Within DFT-HSE06, Li3CrNp2Se6 (C2/m) is found to have a computed least direct gap of 1.15 eV.